Calculated properties

TiV3 (Cmcm) / vdW-DF-C09 / density of states within about 0.2 eV of the Fermi level: 1.659 states/eV per atom
(0 1 0)-oriented KRbC2 surface (No. 62), 14.3 Å thick layer / HISS / ionization energy: 4.75 eV
CaSb2F12 (No. 5), free-standing 2D crystal, 1 layer thick / rVV10 / electron affinity: 6.29 eV
CoMoVTi (No. 216) / DFT-PBEsol / lowest optical phonon at the zone centre (negative if imaginary): 221.3 cm⁻¹
KFr3BrCl3 (No. 38) / DFT-HSE06 / bulk modulus: 13 GPa
(10-11)-oriented Co6NbTa6 surface (No. 166), 12.6 Å thick layer / DFT-PBEsol / mean distance to the nearest neighbour: 2.498 Å / distance between the film's outermost nuclei: 11.77 Å / shortest distance between two atoms: 2.342 Å
Sc3Y5Sb8 (No. 166), Va_Sb⁰ center (next to 3 Sc and 3 Y), 32-atom cell, μ_i = μ_i(pure element) / vdW-DF-cx (remark: doubtful: it includes the strain energy of another functional's geometry) / formation energy: 3.35 eV
GaAl2BN4 (I-4) / DFT-r2SCAN / hole mass (harmonic mean over directions): 0.631 m_e
Sc4Te4Se (No. 12), P_Te center (5-fold site), site fraction 1/12 / MACE-MPA-0 (machine-learned potential) / substitution energy: -0.28 eV
antiperovskite rubidium auride oxide (No. 221), Se_O center, site fraction 1/7 / DFT (LDA) (remark: doubtful: it includes the strain energy of another functional's geometry) / substitution energy: 0.84 eV
HfMn6Ge6 (P6/mmm), neutral Ge vacancy (site 3 of 3), 39-atom cell, from the pure elements / MACE-MPA-0 (machine-learned potential) / formation energy: 2.06 eV
NbAu2Ag (R3m), (11-20) surface, 7.3 Å film / DFT-PBEsol / density of states within about 0.2 eV of the Fermi level: 0.527 states/eV per atom
YPt5Pd2 (Pbam), Zn substituting for Pd, 1 in 8 / r2SCAN+SOC (remark: doubtful: it includes the strain energy of another functional's geometry) / substitution energy: -0.72 eV
Sn2In3PtSr3 (No. 157), Va_Sn⁰ center, calculated in a cell of 27 atoms / WC / density of states within about 0.4 eV of the Fermi level: 0.442 states/eV per atom
Ru2Ca2O7 (No. 74), Va_Ru⁰ center (site 1 of 2), 44-atom cell, μ_i = μ_i(pure element) / N12 (remark: doubtful: it includes the strain energy of another functional's geometry) / formation energy: 7.00 eV
(10-10)-oriented CuY3Mg3Ge2 surface (No. 189), 18.6 Å thick layer / DFT-HSE06 / work function: 3.01 eV
ZrRhAs (P31m) / DFT-r2SCAN (remark: doubtful: the average over energy may be far from the value at the Fermi level itself, and can even change the other way) / density of states within about 0.4 eV of the Fermi level: 0.501 states/eV per atom
SnHfSSe3 (No. 1), Bi_Se center (site 2 of 3), site fraction 1/18 / rVV10 (remark: doubtful: a label or description may not fit the structure that was computed) / mean distance from the doped site to its 3 nearest neighbours: 2.828 Å
Li2KAsBr6 (No. 148) / DFT-PBEsol / computed band gap: 3.12 eV
(1 0 0)-oriented Cu2Co5 surface (No. 71), 3.7 Å thick layer / DFT-PBEsol / net magnetic moment: 1.29 μB/atom
(0 1 0)-oriented MgSiPAs surface (No. 9), 4.1 Å thick layer / DFT-PBEsol / computed band gap: 1.22 eV
(1 1 0)-oriented AgScLa2 surface (No. 99), 15.1 Å thick layer / r2SCAN+SOC / density of states within about 0.2 eV of the Fermi level: 1.217 states/eV per atom
(0 0 1)-oriented Pt2Co5 surface (No. 12), 11.4 Å thick layer / DFT-PBEsol / work function: 4.70 eV
CuNaKAs (No. 11), Zn_Cu center, site fraction 1/8 / PET-OMat-S+D3(BJ) (machine-learned potential) / substitution energy: 0.17 eV
HgCu2SiSe2Te2 (No. 42) / PET-OMat-S (machine-learned potential) / shear modulus (Hill average): 21.15 GPa / Young's modulus (Hill average): 55.79 GPa / Poisson's ratio (Hill average): 0.319 / longitudinal speed of sound in a polycrystal: 3.600 km/s / transverse speed of sound in a polycrystal: 1.855 km/s / elastic Debye temperature: 208.8 K
RhPO5 (No. 15), Va_O⁰ center (site 1 of 3), calculated in a cell of 28 atoms / DFT-PBEsol / density of states within about 0.4 eV of the Fermi level: 0.484 states/eV per atom / spin polarisation near the Fermi level: -11.64 % / net spin moment of the cell: 2.896 μB / largest spin moment on one atom: 0.524 μB
FeCo (No. 67) / DFT-PBEsol / net magnetic moment: 2.14 μB/atom; vs expt.: FeCo (ordered CsCl type, Pm-3m): saturation moment per atom = 2.5 μB (298 K, atomically ordered, approximate value)
Zr11Y (No. 191), Va_Zr⁰ center (next to 12 Zr), calculated in a cell of 36 atoms / DFT-r2SCAN / mean outward shift of the defect site's first shell of neighbours: -0.216 Å / largest shift of a host atom: 2.507 Å
Sn2Si5C6Ge (No. 160), B_C center (site 6 of 6), x_B = 16.7% / DFT (LDA) / density of states within about 0.4 eV of the Fermi level: 0.131 states/eV per atom
Ti2AgAl3 (Cmmm), (010) surface, 12.4 Å film / r2SCAN+SOC / surface energy: 1.98 J/m2
(0 1 0)-oriented HgCu2GeS3Se surface (No. 8), 7.8 Å thick layer / DFT-HSE06 / electron affinity: 4.34 eV
SnAg5Au6, slab cut parallel to the (010) plane, film thickness ca. 9 Å, Miller–Bravais indices {11-20} in the hexagonal parent, Li substitution at the outermost Ag positions / DFT-PBEsol / work function: 3.80 eV